Calculated properties

Task: estimate the r2SCAN+SOC result for Zr replacing Hf in monoclinic Ca$_3$Hf$_2$TaN$_6$ in C2/m (on 1 of 6 sublattice sites) (remark: doubtful: it includes the strain energy of another functional's geometry).
Answer: substitution energy 0.2 eV

Q: What does PBEsol give for Cd replacing Al in rhombohedral LuAlB$_2$O$_6$ in R$\bar{3}$ (on 1 of 4 sublattice sites)?
A: The substitution energy is 7.2 eV.

Task: estimate the PBEsol result for Br replacing F (site 1 of 2) in tetragonal AgTaF$_6$ in P4$_2$/mcm (on 1 of 24 sublattice sites).
Answer: substitution energy 2.5 eV

Q: What does PBEsol give for Pd substituting for Co in Fe2Co in P-6m2 (1 in 18) (remark: doubtful: the cells may be in different spin or electronic states, so their differences needn't come from the stated change)?
A: The substitution energy is 0.5 eV.

Q: What does PBEsol give for Ge replacing In (site 2 of 3) in orthorhombic In$_5$AlP$_6$ in Pmm2 (on 1 of 10 sublattice sites) (remark: doubtful)?
A: The substitution energy is 1.0 eV.

Q: What does PBEsol give for Ge replacing Sn (site 4 of 4) in monoclinic Ag$_9$Cu$_3$Sn$_4$ in Pm (on 1 of 8 sublattice sites)?
A: The substitution energy is 0.4 eV.

Task: estimate the LDA result for B replacing N (next to 4 Ti and 2 Zr) in monoclinic ZrTi$_2$MoN$_2$ in P2/m (on 1 of 8 sublattice sites) (remark: doubtful: it includes the strain energy of another functional's geometry).
Answer: substitution energy 4.6 eV

Task: estimate the r2SCAN+rVV10 result for Co replacing Ir (site 1 of 2) in tetragonal Sc$_4$Ir$_3$Ni in I4/mmm (on 1 of 12 sublattice sites) (remark: doubtful: it includes the strain energy of another functional's geometry).
Answer: substitution energy 1.9 eV

Q: What does BLYP give for Ba substituting for Sr in SrYIr4 in F-43m (1 in 4) (remark: doubtful: it includes the strain energy of another functional's geometry)?
A: The substitution energy is 1.2 eV.

Q: What does PBEsol give for Pb substituting for Al in cubic Laves phase LaAl2 in Fd-3m (1 in 32)?
A: The substitution energy is 0.4 eV.

Q: What does vdW-DF-C09 give for In substituting for Ga (site 4 of 7) in Ga7AlSe5S3 in P3m1 (1 in 21) (remark: doubtful: it includes the strain energy of another functional's geometry)?
A: The substitution energy is 0.3 eV.

Task: estimate the PBEsol result for vanadium replacing Nb in cubic Nb$_3$In in Pm$\bar{3}$n (on 1 of 24 sublattice sites).
Answer: substitution energy 0.4 eV